Task: estimate the a collision-limit estimate on ωB97M(2)//PBE0-D3(BJ) with Lindemann falloff result for the gas-phase reaction HBr → Br + H (remark: not checked against measurements).
Answer: upper bound on the rate constant as log10(k/s⁻¹), 300 °C, 100 Pa N2 -25.6

Q: What does PBEsol give for the band of the umbrella of CH3 bonded to C (one mode per cell) at the reacting site after the step EtSH → SEt* + H* (EtSH dissociates at a bond to H) on clean Mo(110) surface (1.1 nm² surface cell) (remark: not checked against measurements; the product may have lower forms)?
A: The integrated IR absorption intensity per cell, polarised along the surface normal is 0.0 km/mol.

Q: What does r²SCAN+rVV10 give for atomic O adsorbed on bare anatase TiO2(101) (adsorbate surface density 0.86 × 10¹⁸ m⁻²)?
A: The net Bader charge of the adsorbate is -0.54 e, the vacuum level shift upon adsorption is -0.04 eV and the magnitude of the net Hirshfeld spin moment on the adsorbate is 0.00 Bohr magnetons.

Task: estimate the HSE06 result for interstitial cobalt in monoclinic HfO2 (P2_1/c) (charge +3, spin 1, about Ci symmetry, nucleus: Hf with 7 O at 2.03 to 2.24 Å, 3.0 Å from the atom with the most spin, mean of 2 alike) (remark: hardly checked against measurements for such a metal; the isotropic part lacks core polarization).
Answer: ¹⁷⁷Hf isotropic hyperfine parameter a_iso 6.95 MHz and ¹⁷⁷Hf anisotropic hyperfine parameter b (A∥ = a + 2b) 0.58 MHz